Simulation summary

According to r2SCAN meta-GGA, Mn3Co in P4/mmm has a ħω_p (intraband, unscreened) of 3.65 eV, a smallest eigenvalue of the unscreened plasma frequency tensor of 3.52 eV, an energy of the lowest plasmon mode of 14.64 eV, a solar absorptance α_s (opaque) of 46 %, a luminous transmittance of a 10 nm thick film of 16 % and a bandwidth of hyperbolic dispersion of 0.00 eV. At the r2SCAN meta-GGA level, LiTlZnS2 in I-4m2 shows a nearest-neighbour Li–S distance of 2.38 Å, a nearest-neighbour Zn–S distance of 2.38 Å and a nearest-neighbour Tl–S distance of 3.43 Å.